* Ta3RuSe8 (Cm), neutral Ta interstitial, 24-atom cell: HSE06 electronic density of states near the Fermi level (within about 0.4 eV) 0.269 states/eV per atom
* HfPtCuIn (F-43m), neutral Hf vacancy, 32-atom cell: r²SCAN electronic density of states near the Fermi level (within about 0.4 eV) 0.395 states/eV per atom
* Ti$_{3}$Hf$_{3}$TeS$_{5}$Se$_{6}$ (No. 143), dopants on mutually distant sites: SevenNet-0 (machine-learned potential) (remark: doubtful: it includes the strain energy of another functional's geometry) pair binding energy (negative = bound) -0.639 eV
* AlGa$_{4}$In (No. 12): WC computed bandgap 0.00 eV